Computed values

- ThTe2I2 (#12), ultrathin sheet, 1 layer: PET-MAD-S 1.6+D3(BJ) (machine-learned potential) ΔE_f -1.3 eV atom⁻¹
- BaAl4 (I4/mmm): MACE-MPA-0 (machine-learned potential) ΔE_f -0.2 eV atom⁻¹; vs expt.: formation enthalpy = -28 kcal/mol (298 K)
- ZrSn2Se6 (C2/m): PET-OMAD-S (machine-learned potential) (remark: doubtful: it includes the strain energy of another functional's geometry) ΔE_f -0.6 eV atom⁻¹
- Ni2TaCo6Al3 (#25): LDA (remark: doubtful: it includes the strain energy of another functional's geometry) ΔE_f -0.3 eV atom⁻¹
- TaNbWS6 (#8): optB88-vdW (remark: doubtful: it includes the strain energy of another functional's geometry) ΔE_f -1.2 eV atom⁻¹
- Sc4Ti3O12 (#148): PBE ΔE_f -3.2 eV atom⁻¹
- Co2NiSi6 (P-3m1): PBEsol ΔE_f -0.6 eV atom⁻¹
- ordered TiSe0.5S0.5 (#44): PET-MAD-S 1.6 (machine-learned potential) ΔE_f -1.5 eV atom⁻¹
- Sb4Se3Te3 (C2/m): r²SCAN (remark: doubtful: it includes the strain energy of another functional's geometry) ΔE_f -0.2 eV atom⁻¹
- Zn3SnTe4 (#221): PBEsol ΔE_f -0.2 eV atom⁻¹
- ZrSn3Se8 (P-3m1), sheet, 1 layer: PET-OMat-S+D3(BJ) (machine-learned potential) ΔE_f -0.5 eV atom⁻¹
- copper(II) oxide (#131): PBEsol ΔE_f -0.6 eV atom⁻¹; vs expt.: CuO (C2/c): formation enthalpy = -156.1 kJ/mol, or -0.80874 eV/atom (from enthalpy of combustion of the metal)
- ordered Sn0.75Ge0.25S1.75Se0.25 (#156): PBE+D3(BJ) ΔE_f -0.5 eV atom⁻¹
- Co5Cu (#189): PBEsol ΔE_f 0.1 eV atom⁻¹
- YTe3 (Cmcm): rev-vdW-DF2 (remark: doubtful: it includes the strain energy of another functional's geometry) ΔE_f -1.0 eV atom⁻¹
- Mo6CoNiB6 (C2/m): r²SCAN ΔE_f -0.5 eV atom⁻¹
- rock-salt TiN (Fm-3m): PBE (remark: doubtful: it includes the strain energy of another functional's geometry) ΔE_f -1.8 eV atom⁻¹; vs expt.: formation enthalpy = -336.2 kJ/mol (B1, 298 K)
- ordered InP0.25As0.75 (#8): PBEsol+D3 (remark: doubtful: it includes the strain energy of another functional's geometry) ΔE_f -0.2 eV atom⁻¹
- AgCuBr2 (#160): PET-MAD-S 1.6 (machine-learned potential) ΔE_f -0.5 eV atom⁻¹
- ordered BiSbS1.5Te1.5 (#12), ultrathin sheet, 1 layer: PBE+D3(BJ) ΔE_f -0.2 eV atom⁻¹
- ScNbAlGaSb2 (Cm): MACE-MPA-0 (machine-learned potential) ΔE_f -0.3 eV atom⁻¹
- MgZn3Sn2Ge2N8 (P1): PET-OMat-S (machine-learned potential) ΔE_f -0.2 eV atom⁻¹
- LuLaTe6 (Amm2): PET-OMat-S (machine-learned potential) (remark: doubtful: it includes the strain energy of another functional's geometry) ΔE_f -0.9 eV atom⁻¹
- strontium diiodide (#62): PET-OMAD-S (machine-learned potential) ΔE_f -1.9 eV atom⁻¹; vs expt.: SrI2 (Pbca): formation enthalpy = -567 kJ/mol (298 K)